First-principles data

crystal & system & method & remark & ¹⁷O quadrupolar coupling constant C_Q [MHz] & EFG asymmetry parameter η \\
\hline
InGaZnO4 in a low-density amorphous state at 5.24 g/cm³ & O atom (bonded to 2 In and 1 Ga at 1.82 to 2.15 Å), pristine, quenched model 4 & r²SCAN & such values missed their lab check; a learned potential made the glass & 5.17 & 0.58 \\